Simulation summary

- non-crystalline GeSe, reaction Ge-Se + CH3OH → Ge-OCH3 + H-Se of one molecule with one Ge-Se bond, product of attack on Ge with 4 Se ligands, at one bond of length 2.36 Å selected for a low TS, leaving Se attached to 2 Ge at 97° relative to the bond: r2SCAN+rVV10 (remark: a learned potential made the glass) distance between the attacked Ge and the leaving Se 3.65 Å, d(Ge–O) between the attacked atom and the O from the molecule 1.79 Å, separation of the migrating hydrogen from the molecule-derived oxygen 4.10 Å, r(leaving Se···transferred H) 1.49 Å